Calculated properties

Within r2SCAN+rVV10, the etch step (*Si)SiBr3 + H2O(g) → *SiH + SiBr3(OH)(g) (H2O breaking the last Si-Si back bond) on Si(111), with one H on each top Si atom (1.15 nm² cell) is found to have a length of the new Si-H bond in the product of 1.50 Å.